When BaSrSnO4 [Cmc21] is calculated with DFT (r2SCAN), the energy of mixing from Sr2SnO4 and Ba2SnO4 in the Cmce structure is 15.78 meV/atom.
When Ba3SrSn2O8 [Cm] is calculated with DFT (r2SCAN), the energy of mixing from Sr2SnO4 and Ba2SnO4 in the Cmce structure is 9.505 meV/atom.